Calculated properties

Ag5MgY6 in Immm
functional: DFT-r2SCAN
states at the Fermi level per eV per atom of its element (Y 4d): 0.84
states at the Fermi level per eV per atom of its element (Ag 4d): 0.054